At the RPBE//r²SCAN+rVV10 level, the etch step (*N)SiF3 + HCl(g) + NH3(g) → *NH + NH3(g) + SiClF3(g) (HCl breaking the last Si-N back bond, with NH3 as the proton's relay; once the site has reacted with 2 HF) on β-Si3N4(0001) with 6.0 NH2 and 6.0 NH per nm² (1.50 nm² cell) (remark: not checked against measurements; a proton is already shared or passed in the adsorbed state) shows a coadsorption energy E_coads of both reactant molecules (negative = bound) of -0.71 eV.
At the rev-vdW-DF2//r²SCAN+rVV10 level, the etch step (*CH2)SiF(CH3)2 + HF(g) + NH3(g) → *CH3 + NH3(g) + SiF2(CH3)2(g) (HF breaking the last Si-C back bond, with NH3 as the proton's relay) on α-cristobalite SiO2(101) with 4.9 single silanols per nm² (1.63 nm² cell) (remark: not checked against measurements; a proton is already shared or passed in the adsorbed state) shows a coadsorption energy E_coads of both reactant molecules (negative = bound) of -1.57 eV.